DFT results

non-crystalline SiO₂ with 4.1 surface OH groups per square nanometer, reaction O-H* + RuCp2 → O-Ru(C5H5)* + CpH (RuCp2 = bis(cyclopentadienyl)ruthenium) at a full inhibitor layer of (dimethylamino)trimethylsilane (bound by SiMe3(NMe2) + H* → SiC3H9* + C2H7N; 2.8 per nm²), 1.45 nm² cell, gas at 10 Pa by transition-state theory on r2SCAN+rVV10 (remark: not checked against measurements; one patch of a glass that a learned potential made; the slab has a lower form; with estimated vibrations) → log10 of the site-normalised net rate (s⁻¹) at 150 °C, parallel reactions not considered -40.8, log10 of the site-normalised net rate (s⁻¹) at 250 °C, parallel reactions not considered -33.1, log10 of the site-normalised net rate (s⁻¹) at 350 °C, parallel reactions not considered -27.9
clean copper (111) surface, reaction [C4H9S]* + HfCpCl3 → Cl* + [C4H9S]Hf(C5H5)Cl2 (HfCpCl3 = trichloro(cyclopentadienyl)hafnium) at a full inhibitor layer of butanethiol (bound by BuSH → C4H9S* + ½ H2; 6.1 per nm²), less one molecule per cell,, 1.48 nm² cell, gas at 10 Pa by transition-state theory on optB88-vdW//r2SCAN+rVV10 (remark: not checked against measurements; from a constrained structure, not a true saddle; the top may be a constrained point on the way into the layer; with estimated vibrations) → log10 of the site-normalised net rate (s⁻¹) at 150 °C, parallel reactions not considered -17.5, log10 of the site-normalised net rate (s⁻¹) at 250 °C, parallel reactions not considered -14.4, log10 of the site-normalised net rate (s⁻¹) at 350 °C, parallel reactions not considered -12.3
amorphous TiO2 with 4.1 OH per nm², reaction MoCl5 → MoCl4* + Cl* at a full inhibitor layer of bis(dimethylamino)dimethylsilane (bound by SiMe2(NMe2)2 + H* → SiC4H12N* + C2H7N; 2.0 per nm²), less one molecule per cell,, 1.46 nm² cell, gas at 10 Pa by transition-state theory on optB88-vdW//r2SCAN+rVV10 (remark: not checked against measurements; a product has no bond to the surface, and might desorb; from a constrained structure, not a true saddle; one patch of a glass that a learned potential made; the product can fall back, so it assumes a further step that takes 1 s; with estimated vibrations) → log10 of the site-normalised net rate (s⁻¹) at 250 °C, parallel reactions not considered 1.2, log10 of the site-normalised net rate (s⁻¹) at 400 °C, parallel reactions not considered -1.2, log10 of the site-normalised net rate (s⁻¹) at 550 °C, parallel reactions not considered -3.5
Cu₂O(100) with 5.6 bridging OH/nm² (model of native copper oxide), reaction C5H7O2* + H2O → Hacac + OH* at a full inhibitor layer of acetylacetone (enol) (bound by Hacac + OH* → C5H7O2* + H2O; 2.8 per nm²), 1.43 nm² cell, gas at 10 Pa by transition-state theory on optB88-vdW//r2SCAN+rVV10 (remark: r2SCAN+rVV10 missed its lab check on layers' densities and losses; a higher saddle may lie on the way; the saddle covers only part of the step; the top comes before the co-reactant splits) → log10 of the site-normalised net rate (s⁻¹) at 150 °C, parallel reactions not considered -5.2, log10 of the site-normalised net rate (s⁻¹) at 250 °C, parallel reactions not considered -4.1, log10 of the site-normalised net rate (s⁻¹) at 350 °C, parallel reactions not considered -3.3, log10 of the site-normalised net rate (s⁻¹) at 450 °C, parallel reactions not considered -2.7